First-principles data

GaN, interstitial Li atom complexed with a Li atom occupying a Ga lattice site ($\mathrm{Li_{i}}$–$\mathrm{Li_{Ga}}$), charge +1, spin 1, about Cs symmetry, nucleus: Ga with 4 N at 1.93 to 1.94 Å, 1.94 Å from the atom with the most spin; DD-PBE0 on HSE06 geometries; ⁶⁹Ga nuclear quadrupole coupling eQV_zz/h 13.4 MHz; integrated spin magnetization in the atom's Voronoi volume -0.006 electrons